formula	space group	case	method	remark	indium-115 isotropic HFC constant [MHz]	anisotropic ¹¹⁵In hyperfine interaction constant b (A∥ = a + 2b) [MHz]
bixbyite In2O3	Ia-3	Ag on In's site, charge -1, spin 1/2, on the In site with 6 O at a mean 2.19 Å, about C2 symmetry, nucleus: In with 6 O at 2.15 to 2.23 Å, 3.34 Å from the atom with the most spin, mean of 2 alike	PBEsol on HSE06 geometries	the isotropic part lacks core polarization	-47.2	1.07